First-principles data

With r2SCAN+rVV10, we obtain for the reaction SiH4(g) → SiH3* + H* (dissociative adsorption) at two bonded surface atoms (bare Ge and bare Ge) on otherwise H-terminated Si(110) (surface cell area 1.25 nm²) a zero-point correction to the activation barrier (from the adsorbed state) of -0.02 eV, a zero-point correction to the transition-state energy (relative to the separated reactants) of 0.02 eV, a zero-point correction to the adsorption energy before reaction of 0.04 eV and a zero-point correction to the reaction energy (from the separated reactants to the product) of 0.06 eV.

Calculations on the etch step (*O)SiF3 + HF(g) + NH3(g) → *OH + NH3(g) + SiF4(g) (HF breaking the last Si-O back bond, with NH3 as the proton's relay; once the site has reacted with 2 HF) on amorphous SiO2 surface bearing 4.1 OH per square nanometre (bonded neighbors of one Si in the initial state: F (1.56 Å), F (1.57 Å), F (1.57 Å), O (1.60 Å), lateral cell area 1.45 nm²) with r2SCAN+rVV10 (remark: one patch of a glass that a learned potential made; one site of one small amorphous model; the surface is metastable, as it has a lower form) yield a zero-point correction to the activation barrier (from an intermediate) of -0.12 eV, a zero-point correction to the transition-state energy (relative to the separated reactants) of 0.16 eV, a zero-point correction to the co-adsorption energy of both molecules before reaction of 0.16 eV and a zero-point correction to the reaction energy (from the separated reactants to the separated products) of 0.08 eV.

Calculations on the reaction WF4* → WF3* + F* (further dissociation; following WF6 → WF5* + F* and then WF5* → WF4* + F*; the grafted W is bonded to four Mo of the surface) on bare Mo(110) surface (surface cell area 1.12 nm²) with r2SCAN+rVV10 yield a zero-point correction to the activation barrier of -0.02 eV and a zero-point correction to the reaction energy of 0.00 eV.

With r2SCAN+rVV10, we obtain for the reaction SiH2Cl2(g) → SiHCl2* + H* (dissociative adsorption; SiHCl2 goes to the C atom and H to the Si atom) at the two atoms of one dimer (bare Si and bare C) on clean Si(001) 2×1 (surface cell area 2.36 nm²) a zero-point correction to the activation barrier (from the adsorbed state) of -0.02 eV, a zero-point correction to the transition-state energy (relative to the separated reactants) of 0.00 eV, a zero-point correction to the adsorption energy before reaction of 0.01 eV and a zero-point correction to the reaction energy (from the separated reactants to the product) of 0.03 eV.

With r2SCAN+rVV10, we obtain for the etch step Cl2(g) → Cl (on a further Si) + Cl (on a further Si), with the surface's Si-Si parted (the first reaction of Cl2 near the Si-Si back bond of (*Si)SiF3; once the site has reacted with 2 F2) on (2×1) Si(100) with one fluorine atom chemisorbed on each atom of the surface dimers (1.18 nm² supercell) a zero-point correction to the activation barrier (from the adsorbed state) of -0.01 eV, a zero-point correction to the transition-state energy (relative to the separated reactants) of 0.01 eV, a zero-point correction to the adsorption energy before reaction of 0.01 eV and a zero-point correction to the reaction energy (from the separated reactants to the product) of 0.04 eV.

With r2SCAN+rVV10, we obtain for the reaction SiMe3(NMe2) → SiMe3* + NMe2* (dissociative adsorption) on adsorbate-free TiN(100) (surface cell area 1.16 nm²) (remark: its electronic state is in doubt) a zero-point correction to the activation barrier (from the adsorbed state) of -0.05 eV and a zero-point correction to the adsorption energy before reaction of -0.01 eV.

Calculations on the reaction O-H* + HfCp(NMe2)3 → O-Hf(NMe2)3* + CpH (first ligand exchange) on hydroxylated m-HfO2(-111) with 2.3 terminal and 2.3 bridging OH groups per nm² (surface cell area 1.31 nm²) with r2SCAN+rVV10 yield a zero-point correction to the activation barrier (from the adsorbed state) of -0.10 eV, a zero-point correction to the transition-state energy (relative to the separated reactants) of -0.14 eV, a zero-point correction to the adsorption energy before reaction of -0.04 eV and a zero-point correction to the reaction energy (from the separated reactants to the separated products) of -0.05 eV.

Calculations on the reaction H(g) + Cl* → HCl(g) (abstraction by a radical) at a surface Ge atom on chlorine-terminated Ge(110) surface (surface cell area 1.36 nm²) with r2SCAN+rVV10 (remark: includes the strain of a crowded layer) yield a zero-point correction to the activation barrier (from the adsorbed state) of -0.02 eV, a zero-point correction to the transition-state energy (relative to the separated reactants) of 0.01 eV, a zero-point correction to the adsorption energy before reaction of 0.03 eV and a zero-point correction to the reaction energy (from the separated reactants to the separated products) of 0.14 eV.

Calculations on the etch step (*N)2(*NH)SiF + HCl(g) → (*N)(*NH)SiClF + *NH (HCl breaking the Si-N back bond (to *N)) on (0001)-oriented β-Si3N4 covered by OH and NH species at respective areal densities of 6.0 and 6.0 per nm² (1.50 nm² supercell) with r2SCAN+rVV10 (remark: the surface is metastable, as it has a lower form) yield a zero-point correction to the activation barrier (from the adsorbed state) of 0.07 eV, a zero-point correction to the transition-state energy (relative to the separated reactants) of 0.12 eV, a zero-point correction to the adsorption energy before reaction of 0.05 eV and a zero-point correction to the reaction energy (from the separated reactants to the product) of 0.13 eV.

Calculations on the reaction Sb (adatom) + Si (top layer) → Sb (top layer) + Si (adatom) (an adatom's exchange into the top layer) on clean Si(001)-2x1 with its in-plane lattice constant changed by −3.0% (surface cell area 2.22 nm²) with r2SCAN+rVV10 yield a zero-point correction to the activation barrier of -0.03 eV and a zero-point correction to the reaction energy of 0.00 eV.

Calculations on the reaction Ge2H6(g) → GeH3* + GeH3* (dissociative adsorption) at the two atoms of one dimer (bare Si and bare Si) on Si(001)-(2×1) with H on the surrounding sites and one subsurface P atom right under the reaction site (surface cell area 2.36 nm²) with r2SCAN+rVV10 yield a zero-point correction to the activation barrier (from the adsorbed state) of -0.07 eV, a zero-point correction to the transition-state energy (relative to the separated reactants) of -0.05 eV, a zero-point correction to the adsorption energy before reaction of 0.02 eV and a zero-point correction to the reaction energy (from the separated reactants to the product) of 0.03 eV.

Calculations on the etch step NF3(g) → F (on 1 Ti) + NF2 (on 1 Ti), where the NF2 is held only through its F, with no bond from its N to the surface (NF3 breaking its N-F bond) on bare tetragonal SrTiO3(001), TiO2-ended (1.21 nm² cell) with r2SCAN+rVV10 yield a zero-point correction to the activation barrier (from the adsorbed state) of -0.07 eV, a zero-point correction to the transition-state energy (relative to the separated reactants) of -0.03 eV and a zero-point correction to the adsorption energy before reaction of 0.04 eV.

Calculations on the reaction CoCp(CO)2 → Co(C5H5)(CO)* + CO* (dissociative adsorption) on bare Rh(111) surface (surface cell area 0.99 nm²) with r2SCAN+rVV10 (remark: r2SCAN+rVV10's magnetism here may be an artefact) yield a zero-point correction to the activation barrier (from the adsorbed state) of -0.01 eV, a zero-point correction to the transition-state energy (relative to the separated reactants) of -0.04 eV, a zero-point correction to the adsorption energy before reaction of -0.03 eV and a zero-point correction to the reaction energy (from the separated reactants to the product) of -0.05 eV.

Calculations on the reaction Al (adatom) + Si (top layer) → Al (top layer) + Si (adatom) (an adatom's exchange into the top layer) on clean Si(001)-2x1 with its in-plane lattice constant changed by −1.5% (surface cell area 2.29 nm²) with r2SCAN+rVV10 yield a zero-point correction to the activation barrier of -0.02 eV and a zero-point correction to the reaction energy of 0.00 eV.

Calculations on the reaction OH* + MeSO3H → O3SMe* + H2O (surface group's replacement) on hydroxylated bixbyite Y2O3(111), OH_br density = 3.1 nm⁻² (br = bridging) (surface cell area 1.94 nm²) with r2SCAN+rVV10 (remark: the saddle covers only a later part of the step; the saddle may be that of another motion) yield a zero-point correction to the activation barrier (from the start of the path) of -0.01 eV and a zero-point correction to the transition-state energy (relative to the separated reactants) of 0.04 eV.

With r2SCAN+rVV10, we obtain for the reaction GaH(g) + H* → GaH2* (insertion in a surface bond) at a surface Ga atom on H-passivated GaN(0001) (fractional H surface coverage 0.75, slab supercell with 1.05 nm² surface area per side) a zero-point correction to the activation barrier (from the adsorbed state) of -0.04 eV, a zero-point correction to the transition-state energy (relative to the separated reactants) of 0.07 eV, a zero-point correction to the adsorption energy before reaction of 0.10 eV and a zero-point correction to the reaction energy (from the separated reactants to the product) of 0.11 eV.